First-principles data

Q: What does HSE06 give for a bismuth oxyselenide(001) slab (C2/c, No. 15) (5.7 Å thick)?
A: The electron affinity (EA) is 3.7 eV.

Task: estimate the HSEsol result for the (100) surface of MgNiO3 (Pnma) (10.2 Å film) (remark: doubtful: this k-mesh is coarse for a metal).
Answer: electron affinity (EA) 6.4 eV

Q: What does r²SCAN give for the (110) surface of In6P2As3Sb (P2/m) (10.3 Å film)?
A: The electron affinity (EA) is 4.3 eV.

Task: estimate the HSE06 result for a BaHAt(100) slab (P4/nmm, No. 129) (14.2 Å thick).
Answer: electron affinity (EA) 1.4 eV

Q: What does LDA give for a CdHgOSe(100) slab (Pca2_1, No. 29) (10.0 Å thick)?
A: The electron affinity (EA) is 5.3 eV.

Q: What does HISS give for a Cs2AgVS4(010) slab (Fddd, No. 70) (17.4 Å thick)?
A: The electron affinity (EA) is 3.1 eV.

Task: estimate the HISS result for a neutral selenium-on-sulfur antisite defect (site 2 of 2) in a sheet of Pt3TeS4Se (36 atoms/cell) (remark: doubtful).
Answer: electron affinity (EA) 3.7 eV

Task: estimate the HSE06 result for a BaSrMg2Bi4(100) slab (I4mm, No. 107) (4.6 Å thick).
Answer: electron affinity (EA) 3.5 eV

Task: estimate the r²SCAN result for a Li2Nb2Se3S(11-20) slab (P3m1, No. 156) (5.2 Å thick).
Answer: electron affinity (EA) 4.5 eV

Task: estimate the r²SCAN result for a BaAu2GeTe4(010) slab (I222, No. 23) (15.9 Å thick).
Answer: electron affinity (EA) 4.7 eV

Q: What does r²SCAN give for a sheet of CrCl3?
A: The electron affinity (EA) is 4.9 eV.

Q: What does r²SCAN give for the (100) surface of LaY4As5 (C2/m) (11.9 Å film)?
A: The electron affinity (EA) is 3.9 eV.

Q: What does PBEsol give for a Ba4GeBr4(110) slab (C2/m, No. 12) (13.5 Å thick)?
A: The electron affinity (EA) is 2.2 eV.

Q: What does r²SCAN give for a BaY2NiO5(100) slab (Immm, No. 71) (7.5 Å thick) (remark: not the ground state)?
A: The electron affinity (EA) is 1.9 eV.

Task: estimate the r2SCAN+rVV10 result for the (010) surface of In4NP2As (Cm) (6.0 Å film).
Answer: electron affinity (EA) 4.4 eV

Task: estimate the r²SCAN result for an ordered Ba0.25Ca0.75Se(110) slab (P4/mmm, No. 123) (12.2 Å thick).
Answer: electron affinity (EA) 2.1 eV